Calculated properties

- wurtzite InN, -2.25% biaxial strain in the (0001) plane: PET-OMat-S+D3(BJ) (machine-learned potential) softest optical mode frequency at q = 0 (negative if unstable) 76.36 1/cm
- monoclinic SnSi4CGe4 [Cm, monoclinic]: PET-MAD-S 1.6 (machine-learned potential) softest optical mode frequency at q = 0 (negative if unstable) 74.58 1/cm
- cubic Cd2ScSbO6 [Fm-3m, cubic]: MACE-MPA-0 (machine-learned potential) softest optical mode frequency at q = 0 (negative if unstable) -270.9 1/cm
- Li2MnV3O8 [R3m]: PET-OMat-S (machine-learned potential) softest optical mode frequency at q = 0 (negative if unstable) -702.2 1/cm
- AlCl3, sheet: PET-OMat-S (machine-learned potential) softest optical mode frequency at q = 0 (negative if unstable) 106.2 1/cm
- L12 Ni3Fe [Pm-3m], at 5 GPa: MACE-MPA-0 (machine-learned potential) softest optical mode frequency at q = 0 (negative if unstable) 205.1 1/cm
- tetragonal HfTiCN [P4/mmm, tetragonal], +1% biaxial strain in the (001) plane: PBE softest optical mode frequency at q = 0 (negative if unstable) 204.7 1/cm
- theta-Ga2Cu, -1.5% biaxial strain in the (001) plane: PBEsol softest optical mode frequency at q = 0 (negative if unstable) 70.22 1/cm
- gamma-InSe [R3m, rhombohedral], -3% uniaxial strain along [0001]: LDA softest optical mode frequency at q = 0 (negative if unstable) 40.45 1/cm
- NbMo [Cmmm], at 8 GPa: PBE softest optical mode frequency at q = 0 (negative if unstable) 196.6 1/cm
- cubic Pb2ScSbO6 [Fm-3m, cubic]: SevenNet-l3i5 (machine-learned potential) softest optical mode frequency at q = 0 (negative if unstable) -124.6 1/cm
- Ta2Nb3P5 [R-3m]: PET-OMAD-S (machine-learned potential) softest optical mode frequency at q = 0 (negative if unstable) -48.96 1/cm
- CdI2-type MgI2: CHGNet 0.3.0+D3(BJ) (machine-learned potential) softest optical mode frequency at q = 0 (negative if unstable) 54.70 1/cm
- monoclinic ordered Si2.5Ge0.5P4 [Pm, monoclinic]: PET-OMAD-S (machine-learned potential) softest optical mode frequency at q = 0 (negative if unstable) -160.7 1/cm
- Zn4GeBr4 [P-43m]: PBE softest optical mode frequency at q = 0 (negative if unstable) -121.2 1/cm
- scheelite-type CaMoO4 [I41/a]: PET-OMAD-S+D3(BJ) (machine-learned potential) softest optical mode frequency at q = 0 (negative if unstable) 103.0 1/cm